La2In9Ga3 (Cm); PBEsol; mixing enthalpy with respect to P4/nbm LaIn₆ and P4/nbm LaGa₆ 7.063 meV atom⁻¹
ordered LaIn₀.₅Ga₅.₅ (Cm); PET-OMat-S (machine-learned potential) (remark: doubtful: the cell and its end members may not have kept one structure); mixing enthalpy with respect to P4/nbm LaIn₆ and P4/nbm LaGa₆ 4.399 meV atom⁻¹